{"formula": "tetragonal titanium tin oxide (TiSnO₄)", "sg": "I4̄m2", "xc": "PET-OMAD-S (machine-learned potential)", "formation energy referenced to the I41/amd phases of TiO₂ and SnO₂ [meV atom⁻¹]": 56.28}
{"formula": "TiSn3O8", "sg": "C222", "xc": "CAM-B3LYP", "remark": "doubtful: it includes the strain energy of another functional's geometry", "formation energy referenced to the I41/amd phases of TiO₂ and SnO₂ [meV atom⁻¹]": 17.39}